Computed values

Crystal; Space group; Method; Computed energy gap [eV]
CuAcSO6; No. 149; PBEsol+SOC; 0.3